DFT results

At the SCAN+rVV10 level, K2HfTaO6 (P4/mmm) (P4/mmm order with 33% unlike pairs) (remark: doubtful: it includes the strain energy of another functional's geometry) shows an energy relative to the Fm-3m ordering of 20.59 meV atom⁻¹.
According to TPSS, tetragonal YPd<sub>2</sub>Bi intermetallic (P4/mmm, No. 123) (P4/mmm order with 67% unlike pairs) (remark: doubtful: it includes the strain energy of another functional's geometry) has an energy relative to the Fm-3m ordering of 95.25 meV atom⁻¹.
At the PET-OMat-S (machine-learned potential) level, Ba2ScSnO6 (P4/mmm) (P4/mmm order with 33% unlike pairs) shows an energy relative to the Fm-3m ordering of 18.38 meV atom⁻¹.
At the LDA level, tetragonal TaTiW<sub>2</sub> intermetallic (P4/mmm, No. 123) (remark: doubtful: it includes the strain energy of another functional's geometry) shows an energy relative to the Fm-3m ordering of 17.04 meV atom⁻¹.
According to rMS-RPBEl, cubic RuCuZn<sub>2</sub> intermetallic (Pm-3m, No. 221) (remark: doubtful: it includes the strain energy of another functional's geometry) has an energy relative to the Fm-3m ordering of 16.66 meV atom⁻¹.
According to LDA, tetragonal Sr<sub>2</sub>HfNiO<sub>6</sub> (strontium hafnium nickel oxide) (P4/mmm, No. 123) (P4/mmm order with 67% unlike pairs) (remark: doubtful: it includes the strain energy of another functional's geometry) has an energy relative to the Fm-3m ordering of 43.31 meV atom⁻¹.
According to r2SCAN+D3(BJ)-ATM+SOC, tetragonal K<sub>2</sub>TaAlO<sub>6</sub> (potassium tantalum aluminum oxide) (P4/mmm, No. 123) (P4/mmm order with 33% unlike pairs) has an energy relative to the Fm-3m ordering of 31.11 meV atom⁻¹.
According to HSE06, tetragonal Pb<sub>2</sub>HfTiO<sub>6</sub> (lead hafnium titanium oxide) (P4/mmm, No. 123) (P4/mmm order with 33% unlike pairs) has an energy relative to the Fm-3m ordering of 16.52 meV atom⁻¹.
At the HSE06 level, Ba2MnTeO6 (P4/mmm) (P4/mmm order with 67% unlike pairs) (remark: doubtful: it includes the strain energy of another functional's geometry) shows an energy relative to the Fm-3m ordering of 116.9 meV atom⁻¹.
According to AM05, tetragonal CdHfF<sub>6</sub> (cadmium hafnium fluoride) (P4/mmm, No. 123) (P4/mmm order with 67% unlike pairs) (remark: doubtful: it includes the strain energy of another functional's geometry) has an energy relative to the Fm-3m ordering of 54.17 meV atom⁻¹.
At the r²SCAN level, RhCoAl2 (P4/mmm) (P4/mmm order with 67% unlike pairs) (remark: doubtful: it includes the strain energy of another functional's geometry) shows an energy relative to the Fm-3m ordering of -15.34 meV atom⁻¹.
According to PET-MAD-S 1.6+D3(BJ) (machine-learned potential), tetragonal Cs<sub>2</sub>AgBiCl<sub>6</sub> (cesium silver bismuth chloride) (P4/mmm, No. 123) (P4/mmm order with 67% unlike pairs) has an energy relative to the Fm-3m ordering of 31.44 meV atom⁻¹.
At the PBEsol level, cubic VCo<sub>2</sub>Ga intermetallic (Pm-3m, No. 221) (remark: doubtful) shows an energy relative to the Fm-3m ordering of 55.09 meV atom⁻¹.
At the AM05 level, tetragonal ordered Pt<sub>3</sub>Al<sub>0.5</sub>In<sub>0.5</sub> (P4/mmm, No. 123) (P4/mmm order with 33% unlike pairs) (remark: doubtful: it includes the strain energy of another functional's geometry) shows an energy relative to the Fm-3m ordering of -22.38 meV atom⁻¹.
According to PBEsol, tetragonal Sr<sub>2</sub>AlNbO<sub>6</sub> (strontium aluminum niobium oxide) (P4/mmm, No. 123) (P4/mmm order with 67% unlike pairs) has an energy relative to the Fm-3m ordering of 42.55 meV atom⁻¹.
At the SevenNet-l3i5 (machine-learned potential) level, tetragonal TiCu<sub>2</sub>Al intermetallic (P4/mmm, No. 123) (P4/mmm order with 33% unlike pairs) shows an energy relative to the Fm-3m ordering of 95.23 meV atom⁻¹.